First-principles data

- In3GaSe3S in P3m1, at 8 GPa: DFT-LDA CBM effective mass 0.29 m_e
- LaLi2InO4 in C2/m, at 10 GPa: GGA-PBE harmonic mean of the directional hole effective masses 0.956 m_e
- In2PSb in R-3m, +3% biaxial strain in the (0001) plane: AM05 calculated energy gap 0.00 eV
- CaSnPbCl6 in P312, -2.4% biaxial strain in the (0001) plane: GGA-PBE harmonic mean of the directional hole effective masses 0.918 m_e
- Hf2Au3Ga3 in Amm2, -2.4% uniaxial strain along [001]: GGA-PBE density of states N(E) averaged over approximately EF ± 0.2 eV 0.491 states/eV per atom
- Ba2LaTaO6 in R-3, +2% biaxial strain in the (0001) plane: GGA-PBEsol calculated smallest direct gap 3.573 eV
- Ge6Si5C in P3m1, at 10 GPa: GGA-PBEsol calculated energy gap 0.00 eV
- Sr2Ag2CTe in P-6m2: PET-OMat-S (machine-learned potential) (remark: without LO-TO splitting) highest phonon wavenumber at q = 0 (without LO–TO splitting) 204 cm-1
- ScInN2 in P4/mmm: GGA-PBE ρ_calc 6.335 g cm⁻³, average nearest-neighbor distance ⟨dNN⟩ 2.299 Å
- Mg2ZnO3 in I4/mmm, +4.5% shear strain between [001] and [110]: GGA-PBEsol (remark: without LO-TO splitting) highest phonon wavenumber at q = 0 (without LO–TO splitting) 558 cm-1
- TiNbAlC in P-6m2, -0.5% biaxial strain in the (0001) plane: PET-MAD-S 1.6 (machine-learned potential) mean atomic volume 14.0 Å³/atom
- Ta2PdSe6, 2D sheet, -0.8% uniaxial strain in its plane, at right angles to a shortest lattice vector: GGA-PBEsol in-plane lateral strain 0.105 %